Compound  Space group  Method  Remark  Highest zone-center phonon [cm⁻¹]
LaYLu2O6  P4/mmm  MACE-MPA-0 (machine-learned potential)  without LO-TO splitting  787
Sn₃TeSSe₄  No. 8  PET-OMat-S (machine-learned potential)  doubtful: it relaxed to a cell whose proportions differ from the given one's by over 8%; without LO-TO splitting  268
Nb₂TiMoS₈  No. 8  MACE-MPA-0 (machine-learned potential)  without LO-TO splitting  426
Cs₂AuSbCl₆  No. 123  PET-MAD-S 1.6 (machine-learned potential)  without LO-TO splitting  238
La₂TaNbO₈  No. 3  MACE-MPA-0+D3(BJ) (machine-learned potential)  without LO-TO splitting  755
ordered Mg₀.₇₅Zn₀.₂₅S  No. 221  r2SCAN meta-GGA  without LO-TO splitting  315
In₆AlAs₄Sb₃  No. 160  PET-OMat-S (machine-learned potential)  without LO-TO splitting  302
ordered Sc₀.₂₅In₀.₇₅N  No. 221  DFT (PBEsol)  without LO-TO splitting  490